Calculated properties

the reaction CH3N(CH3)CH2CHN(CH)CH3* → CH3N(CH3)CH2CHN(C)CH3* + H* on Al/Co-terminated CoAl(110) by optB88-vdW//rev-vdW-DF2 (remark: not checked against measurements) => ΔE of reaction with adsorbates at infinite separation -0.38 eV